{"formula": "CdSb2", "sg": "No. 205", "xc": "LDA", "remark": "doubtful: it includes the strain energy of another functional's geometry", "energy relative to the I4122 structure [meV/atom]": 116.5}